Q: What does PBEsol give for a (001) slab of δ-HfN (film thickness 6.7 Å)?
A: The DOS near EF (about ±0.2 eV) is 0.336 states/eV per atom.